DFT results

| Crystal | Space group | Case | Theory | Remark | Result | experiment |
|---|---|---|---|---|---|---|
| Pt3Se2S4 | - | two-dimensional crystal | PW91 | - | VBM depth below vacuum 6.1 eV | - |
| PbSrSn2O6 | P4/mmm | - | MS2 | - | calculated bandgap energy 1.9 eV | - |
| argutite (germanium dioxide) | - | (100) surface plane, 11.2 Å film | WC | doubtful: it includes the strain energy of another functional's geometry | surface energy per unit area 1.0 J/m^2 | - |
| Ni3Sn3Bi | Cm | (010) surface, 10.2 Å film | r2SCAN | - | surface energy per unit area 1.0 J/m^2 | - |
| wurtzite aluminum nitride | - | (10-10) surface plane, 5.4 Å film | HSE06@PBE | - | CBM depth below vacuum 2.7 eV | AlN (P63mc): electron affinity = 1.9 eV |
| α-zirconium monosilicide | - | (001) surface plane, 7.9 Å film | LDA (VWN) | doubtful: it includes the strain energy of another functional's geometry | surface energy per unit area 2.6 J/m^2 | - |
| WMoN2 | P3m1 | (11-20) surface plane, 5.8 Å film | PBEsol | - | nearest-neighbor distance averaged over all atoms 1.955 Å; film thickness t from the outermost nuclear positions 4.652 Å; separation of the closest pair of atoms 1.916 Å | - |
| Sr2CuO4 | I4/mmm | (001) surface, 12.1 Å film | PBE | - | calculated bandgap energy 0.0 eV | - |
| Ga5As2Sb3 | R3m | (11-20) surface plane, 6.3 Å film | PBE | - | CBM depth below vacuum 4.5 eV | - |
| AlBN2 | - | substitutional Ge on the B site in a sheet, 1 in 8 | HSE06 | - | VBM depth below vacuum 4.0 eV | - |
| copper (Cu) | - | (111) thin film, about 10 Å thick, with Pd for the outermost Cu | r2SCAN | - | calculated bandgap energy 0.0 eV | - |
| PtPdGeSi | Pmn21 | (100) surface plane, 7.2 Å film | PBEsol | - | electron work function 4.8 eV | - |